| Compound | Space group | Case | Method | Result |
|---|---|---|---|---|
| Y2IrSi | Amm2 | - | r²SCAN | density of states within about 0.2 eV of the Fermi level 0.629 states/eV per atom; mean Fermi velocity 3.339 10⁵ m/s |
| (10-10)-oriented Au2Cu surface | P-62m | d_slab = 19.5 Å | r2SCAN+D3(BJ) | density of states within about 0.2 eV of the Fermi level 0.283 states/eV per atom |
| fluorite-type PtSn2 | - | - | LDA | density of states within about 0.2 eV of the Fermi level 0.355 states/eV per atom; mean Fermi velocity 8.810 10⁵ m/s |
| Ru2PtCuAl2 | P4/mmm | - | r²SCAN | density of states within about 0.2 eV of the Fermi level 0.893 states/eV per atom |